- monoclinic BaAl4Te7 (No. 7): r2SCAN+rVV10 number of electrons in occupied 5p states per Ba atom 6.0, VBM-referenced center of mass of the occupied Ba 5p partial DOS -13.47 eV, number of electrons in occupied 3p states per Al atom 1.8, number of electrons in occupied 5s states per Te atom 1.7, VBM-referenced center of mass of the occupied Te 5s partial DOS -10.51 eV, number of electrons in occupied 5p states per Te atom 4.5
- monoclinic TlP2 (No. 14): r2SCAN+rVV10 number of electrons in occupied 6s states per Tl atom 1.7, VBM-referenced center of mass of the occupied Tl 6s partial DOS -5.28 eV, number of electrons in occupied 6p states per Tl atom 1.3, VBM-referenced center of mass of the occupied Tl 6p partial DOS -3.49 eV, number of electrons in occupied 3p states per P atom 3.4, VBM-referenced center of mass of the occupied P 3p partial DOS -4.33 eV